Calculated properties

compound	space group	system	functional	remark	result
tetragonal HfPd	P4/nmm, No. 129	-	rev-vdW-DF2	-	near-Fermi-level density of states (DOS, window half-width ≈ 0.2 eV) 0.820 states/eV per atom; mean Fermi speed 2.698 10⁵ m/s
cubic Cu4GeSb3	Pm-3m, No. 221	-	LDA	doubtful: it includes the strain energy of another functional's geometry	heat of formation 0.22 eV atom⁻¹
tetragonal BaMoSe4	I41/a, No. 88	-	r2SCAN	-	heat of formation -1.00 eV atom⁻¹
Cr3Hf2Ta3C8	P2/m	+4.5% uniaxial strain along [001], other dimensions held	PBEsol	-	maximum site-projected spin moment 1.764 μ_B; uniaxial stress (tension positive) 21.22 GPa
Zr6In2N	P4/mmm	-	HSE06	doubtful: it includes the strain energy of another functional's geometry	heat of formation -0.64 eV atom⁻¹
tetragonal SnGe2SiTe8	P-4, No. 81	-	MACE-MPA-0 (machine-learned potential)	-	heat of formation -0.05 eV atom⁻¹
trigonal IrAg2CuAl4	P3m1, No. 156	(0001) in-plane biaxial strain of +1.5%, no out-of-plane cell relaxation	HSE06	-	near-Fermi-level density of states (DOS, window half-width ≈ 0.2 eV) 0.193 states/eV per atom
orthorhombic aluminum orthotantalate	Cmcm, No. 63	-	r2SCAN	-	calculated energy gap 4.63 eV